DFT results

With DFT (r2SCAN), we obtain for ordered Ta$_{0.75}$Nb$_{0.25}$Ni$_2$Cu [Fmm2] a density of 11.41 g/cm³, a mean distance to the nearest neighbour of 2.499 Å, a lattice constant a of 8.598 Å, a lattice constant b of 10.41 Å, a lattice constant c of 8.837 Å and a mean distance from Nb to its 12 nearest neighbours of 2.607 Å.

Calculations on a cesium atom occupying a barium lattice site (CsBa) in BaIrGe [P2$_1$3] (1 in every 8 substituted) with DFT (r2SCAN) yield a substitution energy of 2.16 eV.